| Compound | Space group | Case | Functional | Remark | Result |
|---|---|---|---|---|---|
| LiBaP | P6₃/mmc | (11-20) facet, 9.0 Å thick film | WC | doubtful: it includes the strain energy of another functional's geometry | surface energy σ 0.78 J/m2 |
| Zr₃Te₂Se | R32 | - | PET-OMAD-S (machine-learned potential) | - | atomic volume 22.1 Å3/atom |
| FeAuZn | P4/nmm | Mo substitutional on Fe (Mo_Fe), substituted fraction x = 1/8 | r2SCAN meta-GGA | - | a-axis length 3.073 angstrom; lattice parameter c 9.306 angstrom; average distance from the dopant site to its 9 nearest neighbors 2.611 angstrom; lattice volume change on a per-atom basis 1.596 % |
| In₂AlN₃ | P6₃mc | neutral Al vacancy (V_Al), 48-atom simulation cell | r2SCAN meta-GGA | - | average nearest-neighbor outward relaxation at the defect site 0.353 angstrom; maximum host-atom displacement 0.353 angstrom |
| Zr2Au2In | P42/mnm | - | r2SCAN meta-GGA | - | bulk modulus B0 136 GPa |
| Ca₄Mg | I4/m | (110) facet, 13.6 Å thick film | HISS | - | calculated band-gap energy 0.00 eV |
| TaMo₃Se₇Te | P3m1 | Br substitutional on Te (Br_Te), substituted fraction x = 1/4 | r2SCAN+D3(BJ) | doubtful: the cells may differ in a second way, such as a distortion that only some of them made, so their differences needn't come from the stated change | density of electronic states g(E) within roughly 0.4 eV on either side of the Fermi level 0.255 states/eV per atom |
| 1T-vanadium dibromide | - | - | HSE06+D3 | not the ground state | calculated band-gap energy 3.85 eV |